First-principles data

With optB88-vdW, we obtain for the (11-20) face of NbTi<sub>2</sub>SiC<sub>4</sub> [P3m1, no. 156] (4.9 Å thick) (remark: doubtful: it includes the strain energy of another functional's geometry) a surface energy σ of 2.1 J/m^2.
Calculations on the (11-20) face of Y<sub>2</sub>AuCuSi<sub>2</sub> [P-6m2, no. 187] (6.3 Å thick) with PET-MAD-S 1.6 (machine-learned potential) yield a surface energy σ of 1.6 J/m^2.
With DFT (PBEsol), we obtain for the (010) face of Fe<sub>4</sub>Co<sub>4</sub>PtNi [Amm2, no. 38] (7.2 Å thick) a surface energy σ of 2.7 J/m^2.
With r2SCAN meta-GGA, we obtain for the (10-10) face of Mg<sub>2</sub>Ga [P6<sub>3</sub>/mmc, no. 194] (10.8 Å thick) a surface energy σ of 0.6 J/m^2.
Calculations on the (100) face of CsNaPo [P4/nmm, no. 129] (8.0 Å thick) with DFT (PBEsol) yield a surface energy σ of 0.3 J/m^2.
With PET-OMAD-S (machine-learned potential), we obtain for the (010) face of TiMo<sub>2</sub>NbC<sub>4</sub> [C2/m, no. 12] (4.6 Å thick) a surface energy σ of 3.1 J/m^2.
Calculations on the (100) surface of SrB2C2 [P4/mbm] (8.1 Å film) with r2SCAN meta-GGA yield a surface energy σ of 1.9 J/m^2.
Calculations on the (100) face of Th<sub>2</sub>NSbO [I-4m2, no. 119] (10.0 Å thick) with HSE06 hybrid DFT (remark: doubtful: it includes the strain energy of another functional's geometry) yield a surface energy σ of 1.5 J/m^2.
With r²SCAN+rVV10, we obtain for the (110) surface of MnRh2Ga [Fm-3m] (10.6 Å film) a surface energy σ of 2.3 J/m^2.
Calculations on the (100) face of Ba<sub>2</sub>CaB<sub>2</sub>S<sub>6</sub> [C2/m, no. 12] (5.0 Å thick) with HSE06 hybrid DFT yield a surface energy σ of 0.5 J/m^2.
With SevenNet-l3i5+D3(BJ) (machine-learned potential), we obtain for the (101) face of ScCuOS [P4/nmm, no. 129] (13.2 Å thick) (remark: doubtful: the cells may differ in a second way, such as a distortion that only some of them made, so their differences needn't come from the stated change) a surface energy σ of 0.9 J/m^2.
Calculations on the (110) face of La<sub>3</sub>Ag<sub>4</sub>Sn<sub>2</sub>Ge<sub>2</sub> [C2/m, no. 12] (19.4 Å thick) with HSE06 hybrid DFT (remark: doubtful: it includes the strain energy of another functional's geometry) yield a surface energy σ of 1.1 J/m^2.